At the r2SCAN+rVV10 level, a surface Co atom (bonded to 9 Co, and to Cl of the adsorbate; 0.1 Å above the adsorbate-free surface's top heavy atom; one of 9 alike) beside reacted PCl3 (split into P (on Co) and 3 × Cl (on Co)) on bare Co(0001) surface (adsorption density 1.19 nm⁻²) (remark: other products may be lower) shows a lower end of the Co–Co bond-length range of 2.42 Å, a Co-Co bond length (max) of 2.50 Å and a surface–adsorbate Co–Cl bond length of 2.32 Å.